According to PBEsol, Zr4Fe2Pd2Bi3Sb (C2, no. 5) (with the lattice vectors of Zr4Fe2Ni2Bi3Sb) (remark: without LO-TO splitting) has a highest zone-center phonon frequency of 268 cm-1. According to HSE06, ScRuNiAl (F-43m) (remark: without LO-TO splitting) has a highest zone-center phonon frequency of 311 cm-1. At the rev-vdW-DF2 level, HfTeH2 (R3m) (remark: without LO-TO splitting) shows a highest zone-center phonon frequency of 1276 cm-1. At the PET-MAD-S 1.6 (machine-learned potential) level, BaHfSe3 (P-1) (remark: without LO-TO splitting) shows a highest zone-center phonon frequency of 223 cm-1. At the PET-OMAD-S (machine-learned potential) level, RbAgTe (P-6m2, no. 187) (remark: without LO-TO splitting) shows a highest zone-center phonon frequency of 142 cm-1. At the PET-OMat-S (machine-learned potential) level, MnGa (Cmcm, no. 63) (+1.2% shear deformation between [100] and [010]) (remark: without LO-TO splitting) shows a highest zone-center phonon frequency of 264 cm-1. According to HSE06, InB3P3As (P3m1, no. 156) (remark: without LO-TO splitting) has a highest zone-center phonon frequency of 815 cm-1. According to r2SCAN, BaCuAuF6 (C2, no. 5) (remark: without LO-TO splitting) has a highest zone-center phonon frequency of 551 cm-1. According to vdW-DF2, ZrSn2Se6 (C2/m) (remark: without LO-TO splitting) has a highest zone-center phonon frequency of 211 cm-1. According to MACE-MPA-0 (machine-learned potential), La2PdCuGe2 (P-6m2, no. 187) (under an applied pressure of 6 GPa) (remark: without LO-TO splitting) has a highest zone-center phonon frequency of 210 cm-1. At the LDA level, CsSnI3 (I4/mcm, no. 140) (remark: without LO-TO splitting) shows a highest zone-center phonon frequency of 119 cm-1. At the HSE06 level, NiCuTe (F-43m, no. 216) (biaxial ε∥ = -1%, (001) plane) (remark: without LO-TO splitting) shows a highest zone-center phonon frequency of 222 cm-1.